Computed values

AgAlTe2 (I-42d) | QSGW with the vertex | quasiparticle band gap from QSGW including vertex corrections: 2.45 eV | Eg^dir (QSGW + vertex): 2.45 eV [expt.: band gap = 2.35 eV (chalcopyrite), band gap = 2.27 eV]
SrFeTeO6 (C2) | r2SCAN+rVV10 | calculated density: 5.02 g/cm³ | energy above the lowest-energy combination of other phases: -12 meV atom⁻¹ | atomization energy per atom: 4.79 eV per atom
MgCd3Se4 (P-43m), (331) face | r2SCAN | surface formation energy: 0.53 J/m2
antiperovskite Mg3SbN | r2SCAN | calculated density: 4.24 g/cm³ | energy above the lowest-energy combination of other phases: -35 meV atom⁻¹ | atomization energy per atom: 3.25 eV per atom
Sr4Ca11TiO16 (I4/mmm), (301) face | r2SCAN (remark: may be polar) | surface formation energy: 0.83 J/m2
Nb2Te (C2/m) | r2SCAN+D4 | mean atomic volume: 22.8 A^3/atom
La3YO6 (Ia-3) | r2SCAN+rVV10 | magnetic moment: 0.00 μB/atom
CrSnO2 (R-3m), temperature: 300 | r2SCAN (remark: without scattering by electrons or spins; metallic, and in good metals electrons carry most of the heat; the lattice part leaves out scattering by electrons, so may be too high) | maximum directional lattice thermal conductivity at 300 K from the Boltzmann transport equation with r2SCAN: 29.89 W/mK | directionally averaged lattice thermal conductivity κl at 300 K for a monoisotopic composition (Peierls–Boltzmann equation, r2SCAN): 23.85 W/mK | κL along a at 300 K (BTE, r2SCAN): 29.89 W/mK | phonon thermal conductivity along b at 300 K from r²SCAN Boltzmann transport calculations: 29.89 W/mK | lattice thermal conductivity κL in the c direction at 300 K from the phonon BTE with the r2SCAN functional: 10.53 W/mK
LiCuIn2Se4 (I-4), (110) face | r2SCAN | surface formation energy: 0.79 J/m2
BaGdAgTe3 (Cmcm) | HSE06 | theoretical Eg (direct): 1.70 eV | theoretical band-gap energy (incl. SOC): 1.20 eV
La2O2(CO3) (C2/c) | r2SCAN | formation energy from the elements: -3.05 eV per atom
Pr2Zn2I (P-6m2) | r2SCAN+rVV10 | elongation of the equilibrium morphology: 1 | Wulff shape flatness: 1.8 | fraction of the Wulff shape covered by the predominant {hkl} family: 32 % | area-weighted mean surface energy from the Wulff construction: 0.84 J/m2 | nanoparticle formation energy (size 5 nm): -0.572 eV per atom | sphericity (Wulff construction): 0.91